compound	case	method	remark	shortest bond length Al-Al [Å]	longest bond length Al-Al [Å]	bond length Al-F (to the adsorbate) [Å]
pristine Al(111)	surface Al atom (bonded to 8 Al, and to F of the adsorbate; level with the adsorbate-free surface's top heavy atom) beside the adsorbed product of the step WF5* → WF4* + F* (earlier: WF6 dissociates at its bond to F), coverage = 0.91/nm2	r2SCAN+rVV10	not fully relaxed in its magnetic state; may be in another magnetic state; the product may have lower forms	2.76	2.97	1.93